compound	space group	case	functional	result
Ni1 Ru7	P2/m	lattice fixed to that of Fe7Ni	PBEsol	density of states N(E) averaged over approximately EF ± 0.2 eV 1.119 states/eV per atom
VCrP8	C2	on the lattice of TiCrP8	MS-PBEl	density of states N(E) averaged over approximately EF ± 0.2 eV 0.410 states/eV per atom; degree of spin polarisation around EF -8.28 %; maximum site-projected spin moment 1.082 Bohr magnetons